Simulation summary

Experimentally, Ba (Im-3m) has a density of 3.595 g/cm³ (293 K). Within r²SCAN, fcc Ba is found to have a lattice parameter a of 6.434 Å, a ρ of 3.425 g/cm³, an average nearest-neighbor distance of 4.549 Å and an average distance between Ba and its 12 nearest neighbours of 4.549 Å.

AlBN<sub>2</sub> in R3m, #160 (-1.6% biaxial strain in the (0001) plane) was studied in SevenNet-0 (machine-learned potential), where its average volume per atom equals 8 Å³/atom.